DFT results

According to CCSD(T)//ωB97X-D3(BJ), gaseous PCl2(SH) (name: dichloro(sulfanyl)phosphine) (remark: not checked against measurements) has an IE_v of 9.89 eV, an adiabatic ionisation energy of 9.29 eV, an adiabatic electron affinity of 1.40 eV and a vertical photodetachment energy of the anion of 3.32 eV.
According to ωB97M-V//ωB97X-D3(BJ), gaseous n-C4F9 (name: nonafluorobutyl radical) (remark: not checked against measurements) has an IE_v of 10.13 eV, an E(neutral) − E(anion) with both at the neutral equilibrium geometry of 1.09 eV and a vertical photodetachment energy of the anion of 3.13 eV.
According to CCSD(T)//ωB97X-D3(BJ), gaseous AlMeCl2 (name: dichloro(methyl)aluminium) has an IE_v of 11.32 eV and an adiabatic ionisation energy of 10.26 eV.
At the PBE0-D3(BJ)//ωB97X-D3(BJ) level, gaseous P(O)H (name: hydridooxophosphorus) (remark: not checked against measurements) shows an IE_v of 10.27 eV, an adiabatic ionisation energy of 10.21 eV, an E(neutral) − E(anion) with both at the neutral equilibrium geometry of 1.08 eV, an adiabatic electron affinity of 1.21 eV and a vertical photodetachment energy of the anion of 1.30 eV.
According to CCSD(T)//ωB97X-D3(BJ), gaseous SiMeBr (name: bromo(methyl)silicon) (remark: not checked against measurements) has an IE_v of 8.94 eV, an adiabatic ionisation energy of 8.53 eV, an E(neutral) − E(anion) with both at the neutral equilibrium geometry of 0.79 eV, an adiabatic electron affinity of 0.99 eV and a vertical photodetachment energy of the anion of 1.15 eV.
According to ωB97M-V//ωB97X-D3(BJ), gaseous GaHMe2 (name: hydridodimethylgallium) has an IE_v of 9.89 eV.
At the r²SCAN-D4//ωB97X-D3(BJ) level, gaseous Hf(NMe2)3(NEtMe) (name: tris(dimethylamido)(ethylmethylamido)hafnium) (remark: not checked against measurements) shows an IE_v of 6.77 eV and an adiabatic ionisation energy of 6.56 eV.
At the PBE0-D3(BJ)//ωB97X-D3(BJ) level, gaseous InCl2(NMe3) (name: dichloro(trimethylamine)indium) (remark: not checked against measurements) shows an IE_v of 7.69 eV, an adiabatic ionisation energy of 6.71 eV, an E(neutral) − E(anion) with both at the neutral equilibrium geometry of 1.67 eV, an adiabatic electron affinity of 2.55 eV and a vertical photodetachment energy of the anion of 3.21 eV.